{"compound": "Ti2SiGe", "space_group": "P-6m2", "system": "-0.8% equibiaxial strain in (0001)", "method": "r2SCAN meta-GGA", "remark": "doubtful", "density of states within about 0.2 eV of the Fermi energy [states/eV per atom]": 0.338}